Computed values

Calculations on a short-circuited thin-film capacitor of (001)-oriented P4mm PbTiO₃ contacted by the SrO planes of two SrRuO₃(001) electrodes (17 cation planes, terminated by TiO₂, cubic perovskite SrRuO₃ electrode lattice-matched to the film by strain, abrupt single-domain supercell, the film's outermost cations at the top interface exchanged entirely for Nb, polarized away from that Nb-substituted interface) with r2SCAN+rVV10 (remark: not checked against measurements; sensitive to the k-mesh; carriers spilled into the film in r2SCAN+rVV10, so barriers and fields reflect a pinned band edge, not the interface) yield an electric field in the film perpendicular to the interfaces (positive in the polarisation direction) of -1.6 MV/cm.
Calculations on a shorted capacitor of polar (Pca21) Hf0.5Zr0.5O2 (001) between Ag(110) electrodes (8 cation planes thick, ordered alloy, fcc Ag strained to fit the film, abrupt single-domain model, polarization counted from cubic fluorite) with LDA on r2SCAN+rVV10 geometries (remark: not checked against measurements; the electrode is strained by up to 6.8%; an electrode reconstructed) yield an electric field in the film perpendicular to the interfaces (positive in the polarisation direction) of -2.9 MV/cm.
Calculations on (001)-oriented polar orthorhombic Hf₀.₅Zr₀.₅O₂ (space group Pca2_1) between short-circuited boron-terminated TiB₂(0001) electrodes (8-cation-plane slab with ordered cations, TiB₂ in the AlB₂ structure epitaxially strained to the slab, atomically abrupt contacts, no domain walls, zero of polarization at cubic fluorite) with LDA on r2SCAN+rVV10 geometries (remark: not checked against measurements) yield an electric field in the film perpendicular to the interfaces (positive in the polarisation direction) of 5.4 MV/cm.
Calculations on a ferroelectric Pca2_1 HfO₂(001) film sandwiched between Mo(110) electrodes under short-circuit conditions (8 cation planes thick, bcc Mo strained to fit the film, abrupt single-domain model, polarization counted from cubic fluorite, with 1 O removed for each outermost cation at its top interface, polarized away from the top interface) with TASK on r2SCAN+rVV10 geometries (remark: not checked against measurements) yield an electric field in the film perpendicular to the interfaces (positive in the polarisation direction) of 4.5 MV/cm.
Calculations on a shorted capacitor of polar (Pca21) Hf0.5Zr0.5O2 (001) between Ti-ended TiN(111) electrodes (8 cation planes thick, ordered alloy, rock-salt TiN strained to fit the film, abrupt single-domain model, polarization counted from cubic fluorite, with W in place of the metal of the electrode's first plane at its top interface, polarized away from the top interface) with r2SCAN+rVV10 (remark: not checked against measurements; the film became distorted at an interface) yield an electric field in the film perpendicular to the interfaces (positive in the polarisation direction) of -5.3 MV/cm.
Calculations on the Pt(110)/P21/c-ZrO₂(001)/Pt(110) heterostructure in short circuit (8 cation monolayers, lattice of the polar phase, twofold axis a pointing along the polar phase's long axis, fcc Pt pseudomorphically strained to the film, abrupt interfaces, one domain) with LDA on r2SCAN+rVV10 geometries (remark: not checked against measurements; the electrode is strained by up to 5.3%; an electrode reconstructed) yield a magnitude of E⊥ in the film of 0.8 MV/cm.
With PBEsol on r2SCAN+rVV10 geometries, we obtain for a shorted capacitor of wurtzite Al0.67Sc0.33N (0001) on Ti-ended TiN(111) and under W(110) (8 cation planes thick, ordered alloy with zigzag chains of the rarer cation, rock-salt TiN and bcc W strained to fit the film, abrupt single-domain model, polarized away from the top interface) (remark: not checked against measurements; the bottom electrode is strained by up to 5.6%) an electric field in the film perpendicular to the interfaces (positive in the polarisation direction) of 4.0 MV/cm.
Calculations on a shorted capacitor of polar (Pca21) Hf0.5Zr0.5O2 (001) between RuAl(110) electrodes (8 cation planes thick, ordered alloy, CsCl-type RuAl strained to fit the film, abrupt single-domain model, polarization counted from cubic fluorite, with 1 O added for each outermost cation at its top interface, polarized toward the top interface) with r2SCAN+rVV10 (remark: not checked against measurements) yield an electric field in the film perpendicular to the interfaces (positive in the polarisation direction) of -0.5 MV/cm.
Calculations on (001)-oriented polar orthorhombic Hf₀.₅Zr₀.₅O₂ (space group Pca2_1) between short-circuited nitrogen-terminated NbN(111) electrodes (8-cation-layer ordered-alloy film, NaCl-type NbN coherently strained to it, single domain, atomically abrupt interfaces, cubic fluorite as the polarization reference) with LDA on r2SCAN+rVV10 geometries (remark: not checked against measurements; an electrode reconstructed) yield an electric field in the film perpendicular to the interfaces (positive in the polarisation direction) of 9.3 MV/cm.
Calculations on (001)-oriented polar orthorhombic HfO₂ (space group Pca2_1) between short-circuited titanium-terminated TiN(111) electrodes (8 cation planes thick, rock-salt TiN strained to fit the film, abrupt single-domain model, polarization counted from cubic fluorite, with 1/2 O removed and 1/2 F added for each outermost cation at its top interface, polarized away from the top interface) with TASK on r2SCAN+rVV10 geometries (remark: not checked against measurements) yield an electric field in the film perpendicular to the interfaces (positive in the polarisation direction) of -0.3 MV/cm.
With LDA on r2SCAN+rVV10 geometries, we obtain for a ferroelectric Pca2_1 Hf₀.₅Zr₀.₅O₂(001) film sandwiched between Mo(110) electrodes under short-circuit conditions (8 cation planes thick, ordered alloy, bcc Mo strained to fit the film, abrupt single-domain model, polarization relative to cubic fluorite, Nb replacing the metal in the top electrode's first plane, P pointing toward the top interface) (remark: not checked against measurements) an electric field in the film perpendicular to the interfaces (positive in the polarisation direction) of -1.8 MV/cm.